Computed values

| crystal | system | method | remark | result |
|---|---|---|---|---|
| a 4-layer stack of GaSe in AbbA BccB CaaC BccB stacking | sites lettered from the bottom, anions in capitals | LDA | not checked against measurements; the LDA lacks long-range dispersion | per-interface interlayer cohesive energy 8.88 meV/Å² |
| 6-layer MoS₂ with stacking sequence AbA-BcB-AbA-BcB-CaC-AbA | sites lettered from the bottom, anions in capitals | r²SCAN+rVV10 | not checked against measurements | per-interface interlayer cohesive energy 22.18 meV/Å² |
| a bilayer of GaSe-type GaInSe2 (Se-Ga-In-Se from the bottom) on ZrSe2 sliding from AbC AccA to AbC BaaB stacking | sites lettered from the bottom, anions in capitals, strained to a common lattice | optB86b-vdW | not checked against measurements; sensitive to the choice of valence shells | interlayer binding energy (in AbC AccA stacking) 20.43 meV/Å²; sliding barrier out of AbC AccA stacking 22.86 meV per unit cell; area-normalized sliding barrier for sliding away from AbC AccA stacking 1.803 meV/Å²; ΔE_slide out of AbC BaaB stacking 8.07 meV per unit cell; max. interlayer shear stress leaving AbC AccA stacking 354 MPa |
| ZrSSe(S-Zr-Se)/HfSe₂ on sliding AbC AbC → AbC BcA, ZrSSe on top and its atoms listed from the bottom | sites lettered from the bottom, anions in capitals, strained to a common lattice | r²SCAN+rVV10 | not checked against measurements | Eb (AbC AbC) 17.24 meV/Å²; energy barrier for sliding out of AbC AbC stacking 27.10 meV per unit cell; energy barrier per unit area for interlayer sliding away from AbC AbC stacking 2.236 meV/Å²; sliding activation energy out of AbC BcA stacking 4.23 meV per unit cell; max. interlayer shear stress τ_max leaving AbC AbC stacking order 423 MPa |
| AbBcA BaCcB to AbBcA CbAaC sliding transition in a bilayer of α-In₂Se₃-type Ga₂Te₃ with the fourfold sides outward | sites lettered from the bottom, anions in capitals | LDA | not checked against measurements; rough, as the gap is nearly or fully closed; a layer's own planes slip at some shifts, so it may keep its form only by symmetry; the LDA lacks long-range dispersion | binding energy between the layers 15.70 meV/Å² |
| 7-layer stack of BN in Ab Bc Ca Ab Bc Ca Ab stacking | sites lettered from the bottom, anions in capitals | rev-vdW-DF2 | not checked against measurements; this method probably binds layers somewhat too strongly | per-interface interlayer cohesive energy 21.47 meV/Å² |
| HfSSe(Se-Hf-S)/HfS₂ on sliding AbC AbC → AbC BcA, HfSSe on top and its atoms listed from the bottom | sites lettered from the bottom, anions in capitals, strained to a common lattice | r²SCAN+rVV10 | not checked against measurements | Eb (AbC AbC) 17.38 meV/Å²; energy barrier for sliding out of AbC AbC stacking 24.89 meV per unit cell; energy barrier per unit area for interlayer sliding away from AbC AbC stacking 2.150 meV/Å²; sliding activation energy out of AbC BcA stacking 4.67 meV per unit cell; max. interlayer shear stress τ_max leaving AbC AbC stacking order 427 MPa |
| 5-layer WS₂ with AbA CaC AcA CaC AbA stacking | sites lettered from the bottom, anions in capitals | rev-vdW-DF2 | not checked against measurements; this method probably binds layers somewhat too strongly | per-interface interlayer cohesive energy 22.70 meV/Å² |
| 5-layer WSe₂ with AbA CaC AbA CaC AbA stacking | sites lettered from the bottom, anions in capitals | rev-vdW-DF2 | not checked against measurements; sensitive to the choice of valence shells | per-interface interlayer cohesive energy 22.47 meV/Å² |
| stack of MoSe2, MoSe2 and WSe2 (bottom to top) in AbA BcB CaC stacking | sites lettered from the bottom, anions in capitals, strained to a common lattice | rev-vdW-DF2 | not checked against measurements; sensitive to the choice of valence shells | per-interface interlayer cohesive energy 22.53 meV/Å² |